tetragonal AgCu4(110) slab (I4/mmm, no. 139), 5.6-Å-thick slab | r2SCAN meta-GGA | average nearest-neighbor distance: 2.478 angstrom | film thickness t from the outermost nuclear positions: 4.123 angstrom | shortest nearest-neighbor distance: 2.408 angstrom
LaPt, slab cut parallel to the (110) plane, thickness ≈ 13 Å, Sc substituted for the outermost La | DFT (PBEsol) | average nearest-neighbor distance: 2.765 angstrom | geometric thickness (center to center of the outermost atoms): 10.33 angstrom | distance from a substituted site to the nearest host atom in the film: 2.603 angstrom
ScCoNiGe2 (I-4m2), (100) surface, 3.8 Å film | DFT (PBEsol) | average nearest-neighbor distance: 2.280 angstrom | film thickness t from the outermost nuclear positions: 3.470 angstrom | shortest nearest-neighbor distance: 2.251 angstrom
orthorhombic ordered ZnSe0.4Te0.6(100) slab (Imm2, no. 44), 6.3-Å-thick slab | HSE06 hybrid DFT | average nearest-neighbor distance: 2.498 angstrom | film thickness t from the outermost nuclear positions: 4.747 angstrom | shortest nearest-neighbor distance: 2.404 angstrom
Ru2CoNiAl4 (I4/mmm), (100) surface, 8.3 Å film | r2SCAN meta-GGA | average nearest-neighbor distance: 2.472 angstrom | film thickness t from the outermost nuclear positions: 6.307 angstrom | shortest nearest-neighbor distance: 2.388 angstrom
orthorhombic LaZn2GaGe(010) slab (Imm2, no. 44), 8.6-Å-thick slab | r2SCAN meta-GGA | average nearest-neighbor distance: 2.668 angstrom | film thickness t from the outermost nuclear positions: 6.863 angstrom | shortest nearest-neighbor distance: 2.486 angstrom
trigonal ZrCo2P2(11-20) slab (P-3m1, no. 164), 3.6-Å-thick slab | r2SCAN meta-GGA | average nearest-neighbor distance: 2.232 angstrom | film thickness t from the outermost nuclear positions: 2.056 angstrom | shortest nearest-neighbor distance: 2.132 angstrom
SrTa2O6 (C2/m), (010) surface, 7.7 Å film | HSE06 hybrid DFT | average nearest-neighbor distance: 1.919 angstrom | film thickness t from the outermost nuclear positions: 6.207 angstrom | shortest nearest-neighbor distance: 1.780 angstrom
rhombohedral Zn3Al(11-20) slab (R-3m, no. 166), 5.6-Å-thick slab | r2SCAN meta-GGA | average nearest-neighbor distance: 2.557 angstrom | film thickness t from the outermost nuclear positions: 4.361 angstrom | shortest nearest-neighbor distance: 2.528 angstrom
tetragonal YRh2B2C(100) slab (I4/mmm, no. 139), 7.5-Å-thick slab | r2SCAN meta-GGA | average nearest-neighbor distance: 1.876 angstrom | film thickness t from the outermost nuclear positions: 5.696 angstrom | shortest nearest-neighbor distance: 1.458 angstrom
rhombohedral Ta4Mo(0001) slab (R-3m, no. 166), 14.1-Å-thick slab | r2SCAN meta-GGA | average nearest-neighbor distance: 2.732 angstrom | film thickness t from the outermost nuclear positions: 12.78 angstrom | shortest nearest-neighbor distance: 2.624 angstrom
rhombohedral Au4InGa2(10-11) slab (R-3m, no. 166), 3.6-Å-thick slab | r2SCAN meta-GGA | average nearest-neighbor distance: 2.524 angstrom | film thickness t from the outermost nuclear positions: 1.690 angstrom | shortest nearest-neighbor distance: 2.485 angstrom